Computed values

SCAN+rVV10 gives tetragonal V₂Se (space group P4/nmm) an E_form of -0.50 eV per atom.

HSE06 gives monoclinic Ti₅Al₂ (space group C2/m) an E_form of -0.27 eV per atom.

MACE-MPA-0 (machine-learned potential) predicts that La2LuY3Bi6 (space group C2/m) has an E_form of -0.93 eV per atom.

rMS-RPBEl gives MgTi2Sn (space group P4/mmm) an E_form of -0.21 eV per atom.